formula & case & functional & remark & result \\
\hline
S impurity at the Σ7 (321)[1̄11] symmetric tilt grain boundary of face-centered cubic Rh & Γ = 1/0.81 atoms/nm² & RPBE & only its sign in r2SCAN was checked against measurements; a lower, rearranged form isn't counted & Rice-Wang change in work of separation per solute atom, solute left in its as-cleaved position (negative if embrittling) -1.80 eV \\
amorphous oxide with a metal composition of In:Ga:Zn = 5:1:6 & O atom (bonded to 2 In and 1 Zn; to 2 In and 2 Zn without the defect; 1.45 Å from the defect) at an O vacancy holding two H (charge +2; as one H on metal and a hydroxyl; the missing O was bonded to 1 In and 3 Zn; nearest metals Zn at 1.8 Å, In at 2.0 Å, Zn at 2.4 Å, Zn at 2.4 Å and In at 3.6 Å) & r2SCAN & such values missed their lab check; a learned potential made the glass; includes a lasting rearrangement of the glass & ¹⁷O quadrupole coupling constant (C_Q) 2.73 MHz; η (EFG) 0.28 \\
L12 scandium trialuminide & W_Sc center & PBEsol & not checked against measurements & V_rel -10.0 Å3; formation energy sensitivity to equibiaxial tensile strain in the (001) plane, ∂E_form/∂ε 90 meV/%; strain derivative of the defect formation energy under uniaxial tension along [100] 37 meV/% \\
CH₃CH(ads) → CH₃C(ads) + H(ads) on NiSi(111) with mixed Ni/Si termination & - & optB88-vdW//rev-vdW-DF2 & not checked against measurements & reaction energy with each species adsorbed separately 0.05 eV \\
β-silicon nitride & Cᵢ center, total magnetization (μB): 1 for q = -3, 0 for q = -4, metastable minimum for q = -3 & HSE06 & one charge is never the lowest (negative U); the same atoms are lower as another defect; an unsure charge correction; such barriers missed their lab check, and real ones can be far lower & classical activation energy for electron capture at charge -3, from the CC diagram 0.01 eV; Marcus barrier for electron capture in charge state -3 0.03 eV; activation barrier for capture of a hole at charge -4, Marcus model 1.23 eV \\
gas-phase reaction GaCp + H2O → Ga(OH) + CpH & - & transition-state theory on ωB97M-V//PBE0-D3(BJ) & not checked against measurements; the barrier from the reactants' complex may be much higher & log10 of the pseudo-first-order rate constant in s⁻¹ at 100 Pa of co-reactant and 200 °C -5.2; log10 of the pseudo-first-order rate constant in s⁻¹ at 100 Pa of co-reactant and 300 °C -3.7; log10 of the pseudo-first-order rate constant in s⁻¹ at 100 Pa of co-reactant and 400 °C -2.6 \\
InGaZnO₄ quenched into the amorphous state at 270 K ps⁻¹ & O atom (bonded to 1 In and 2 Ga; 3.91 Å from the defect) at an O vacancy holding one H (charge +1; as H on metal; the missing O was bonded to 2 In and 1 Ga; nearest metals Ga at 1.5 Å, In at 2.2 Å, In at 2.7 Å, Ga at 3.5 Å and Ga at 3.6 Å) & r2SCAN & such values missed their lab check; a learned potential made the glass & ¹⁷O quadrupole coupling constant (C_Q) 4.14 MHz; η (EFG) 0.16 \\
amorphous oxide with a metal composition of In:Ga:Zn = 1:2:1 & O atom (bonded to 4 Zn at 1.85 to 2.00 Å), quenched structure 4, no defects & LAK on r2SCAN geometries & such values missed their lab check; a learned potential made the glass & ¹⁷O quadrupole coupling constant (C_Q) -1.91 MHz \\